Calculated properties

Hf3In intermetallic in I4/mmm, no. 139 was studied in r2SCAN meta-GGA, where its minimum Hf–Hf interatomic distance equals 3.05 Å and its minimum Hf–In interatomic distance equals 3.05 Å.
PaPu2F12 in C2/m was studied in r2SCAN+U, where its minimum Pa–F interatomic distance equals 2.21 Å and its minimum Pu–F interatomic distance equals 2.24 Å.
CuAsSe in Pnma was studied in r2SCAN meta-GGA, where its minimum Cu–As interatomic distance equals 2.35 Å and its minimum Cu–Se interatomic distance equals 2.39 Å.
Within r2SCAN meta-GGA, Mg3Ir2P2 in Cmcm is found to have a minimum Ir–P interatomic distance of 2.28 Å, a minimum Mg–Ir interatomic distance of 2.72 Å and a minimum Mg–P interatomic distance of 2.73 Å.
Within r2SCAN meta-GGA, Rh5SnSi in P4/mmm is found to have a minimum Rh–Si interatomic distance of 2.42 Å, a minimum Rh–Rh interatomic distance of 2.70 Å and a minimum Rh–Sn interatomic distance of 2.75 Å.
Within r2SCAN meta-GGA, ε-TaN in P-62m, no. 189 is found to have a minimum Ta–N interatomic distance of 2.04 Å.
V2Pd6Au intermetallic in Fmmm, no. 69 was studied in r2SCAN meta-GGA, where its minimum V–Pd interatomic distance equals 2.68 Å and its minimum Pd–Au interatomic distance equals 2.73 Å.
Within r2SCAN meta-GGA, scandium hafnium silicide (Sc2HfSi2) in P4/mbm, no. 127 is found to have a minimum Si–Si interatomic distance of 2.48 Å, a minimum Sc–Si interatomic distance of 2.77 Å and a minimum Hf–Si interatomic distance of 2.78 Å.
Within r2SCAN+U+rVV10, Cs2AgNiCl6 in I4/mmm is found to have a minimum Ni–Cl interatomic distance of 2.31 Å, a minimum Ag–Cl interatomic distance of 2.50 Å and a minimum Cs–Cl interatomic distance of 3.52 Å.
Within r2SCAN meta-GGA, calcium nickel rhodium antimonide (Ca2Ni4RhSb3) in P-4m2, no. 115 is found to have a minimum Ni–Sb interatomic distance of 2.48 Å, a minimum Ni–Rh interatomic distance of 2.50 Å and a minimum Ca–Ni interatomic distance of 3.22 Å.
Within r2SCAN+U, K3V(PO4)2 in P-3m1 is found to have a minimum P–O interatomic distance of 1.51 Å, a minimum V–O interatomic distance of 2.02 Å and a minimum K–O interatomic distance of 2.58 Å.
Within r2SCAN meta-GGA, Sr2Mg12Zn7 intermetallic in P-6, no. 174 is found to have a minimum Mg–Zn interatomic distance of 2.70 Å and a minimum Sr–Zn interatomic distance of 3.35 Å.